Calculated properties

A substitutional P impurity at the C site paired with a substitutional vanadium impurity at the Si site in 4H-SiC (P6$_{3}$mc, no. 186) (4H polytype, charge +1, spin 1/2, on the quasi-cubic site of C and the quasi-cubic site of Si, about Cs symmetry, nucleus: C with 3 Si at 1.87 to 1.91 Å and 1 V at 1.89 Å, 1.89 Å from the atom with the most spin) was studied in PBEsol on HSE06 geometries, where its isotropic ¹³C hyperfine coupling constant equals -11.6 MHz, its ¹³C anisotropic hyperfine parameter b (A∥ = a + 2b) equals -1.29 MHz and its net spin within the atom's Voronoi cell equals -0.025 electrons.

A substitutional vanadium dopant in cubic diamond (C) (charge 0, spin 1/2, about D2d symmetry, nucleus: C with 4 C at 1.54 to 1.56 Å, 2.96 Å from the atom with the most spin, mean of 8 alike) was studied in DD-PBE0 on HSE06 geometries, where its isotropic ¹³C hyperfine coupling constant equals 0.30 MHz, its ¹³C anisotropic hyperfine parameter b (A∥ = a + 2b) equals 0.80 MHz and its net spin within the atom's Voronoi cell equals 0.001 electrons.